First-principles data

YB2C in Pbam, (010) surface plane, 13.6 Å thick by DFT-PBEsol => work function 3.35 eV
CuBa2N2 in I4/mmm, (100) surface plane, 4.0 Å thick by DFT-PBEsol => surface energy 0.60 J/m2
CdBeZnHgTe4 in I-4 by hybrid DFT (HSE06) => formation energy -0.48 eV/atom
MnLiF4 in P21/c, (110) surface plane, 8.5 Å thick by LDA+U => ionization energy 7.76 eV
MgAg2SiTe4 in I-42m, (100) surface, 12.6 Å film by DFT (r2SCAN) => surface energy 0.43 J/m2
SrCu4Sn2 in I4/mcm by DFT-PBEsol => density of states within about 0.4 eV of the Fermi level 0.296 states/eV per atom
In2BaTe4 in I422 by r²SCAN+D3(BJ)-ATM => calculated smallest direct gap 1.486 eV
Hg5GaMg2Te8 in I-42m, distant pair by DFT (LDA) (remark: doubtful) => net spin moment of the cell 0.194 μB, largest spin moment on one atom 0.039 μB
Ru2LaGeP in I4mm, (100) surface plane, 4.1 Å thick by hybrid DFT (HSE06) => work function 4.13 eV
α-PbO2 in Pbcn, Fe(Pb) center, on 1 of 8 sublattice sites by r²SCAN0 (remark: doubtful: the moment doesn't fit the electron count, so bands are partly filled on this k-mesh) => calculated widest gap near the Fermi level 0.775 eV, calculated gap between filled and empty levels 0.000 eV, net spin moment of the cell 2.75 μB, largest spin moment on one atom 2.829 μB; vs experiment: undoped PbO2 (β, P42/mnm): optical gap 1.7 eV
Pb7MgSeS7 in Cm by hybrid DFT (HSE06) => calculated band gap 1.19 eV
Pt2SnVSe8 in C2/m, two-dimensional crystal, 1L by hybrid DFT (HSE06) (remark: doubtful) => electron affinity 5.50 eV
Rh4ScLa2Ge3 in C222, Ga(Ge) center (8-fold site), on 1 of 9 sublattice sites by PET-OMat-S (machine-learned potential) => substitution energy 0.27 eV
ReTa2S5Se in Cm, two-dimensional crystal, 2 monolayers by HISS+SOC => calculated band gap 0.00 eV
InMg3 in P63/mmc, V(Mg)^{×} center, calculated in a cell of 24 atoms by DFT (LDA) => density of states within about 0.4 eV of the Fermi level 0.381 states/eV per atom
In2S2Te in I41md, As substituting for S, 1 in 12 by DFT (r2SCAN) (remark: doubtful) => net spin moment of the cell 0.333 μB, largest spin moment on one atom 0.121 μB